- TaV2MoO6 [R3], at 7.5 GPa: DFT-r2SCAN (remark: doubtful) computed band gap 0.71 eV
- TiSe3 [P21/m], +3.6% [010]/[100] shear strain: r²SCAN+D3(BJ) mean distance to the nearest neighbour 2.452 Å, shortest distance from Ti to its first shell of neighbours 2.587 Å, longest distance from Ti to its first shell of neighbours 2.844 Å
- InCa2SbO6 [C2/m], under biaxial strain of -0.8% in the (100) plane: MACE-MPA-0 (machine-learned potential) volume 13.0 Å³/atom
- rock-salt BaTe, under biaxial strain of +1.5% in the (001) plane: DFT-HSE06 computed smallest direct gap 2.787 eV
- GaCuSiO4 [Imma]: HSE12s computed band gap 1.59 eV
- HgAg2Se4 [I41/a]: DFT-PBEsol (remark: without LO-TO splitting) highest zone-center phonon frequency 202 cm-1
- IrNaAgKH6 [F-43m]: DFT (LDA) mean electron effective mass 0.51 m_e
- ScYGe [P4/nmm]: DFT-HSE06 (remark: without LO-TO splitting) highest zone-center phonon frequency 272 cm-1
- AlRuSc2 [P4/mmm], P = 1.5 GPa: AM05 lowest optical phonon at the zone centre (negative if imaginary) 164.3 cm⁻¹
- NbHfC [R3m]: DFT-r2SCAN density of states within about 0.2 eV of the Fermi level 0.621 states/eV per atom, mean Fermi velocity 4.095 10⁵ m/s, Drude plasma energy (mean over directions) 4.618 eV, Drude plasma energy (in the basal plane) 4.291 eV, Drude plasma energy (along c) 5.210 eV, resistivity times mean free path, ρλ (mean over directions) 10.73 10⁻¹⁶ Ω m²
- NiYP [P63/mmc]: DFT-r2SCAN volume 16.8 Å³/atom
- Pb3Se4 [C2/m]: DFT-PBEsol elastic Debye temperature 126.0 K
- HfBa2Se4 [I4/mmm], under biaxial strain of +1% in the (001) plane: DFT-PBEsol (remark: without LO-TO splitting) highest zone-center phonon frequency 228 cm-1
- MnCu2SiSe4 [I-42m], at the lattice parameters of Cu2CdSiSe4: TASK largest spin moment on one atom 4.481 μB
- VTi2Si3 [Amm2], under biaxial strain of +1.6% in the (100) plane: PET-OMat-S (machine-learned potential) energy relative to the unstrained cell 3.490 meV/atom, mean in-plane stress, positive in tension 2.460 GPa
- BeCsP [P63/mmc]: DFT-r2SCAN mean electron effective mass 0.34 m_e